DFT results

When cubic BN (F-43m) with Ge on 3.12% of the N sites (2.7×10²¹ cm⁻³) (periodic array of neutral dopants, at the undoped r2SCAN lattice, site symmetry 3m, no spin-orbit coupling) is calculated with HSE06 on r2SCAN geometries (remark: not checked against measurements; another form is close in energy, and other methods may prefer it), the calculated mean energy of the majority-spin Ge p level in the gap relative to the VBM is 1.92 eV, the calculated bottom of the majority-spin Ge p level in the gap above the valence band edge is 1.60 eV, the calculated upper edge of the majority-spin Ge p in-gap level relative to the VBM is 2.26 eV, the occupancy of the majority-spin Ge p level in the band gap is 100 % and the fraction on the germanium atom of the majority-spin Ge p level in the gap is 33 %.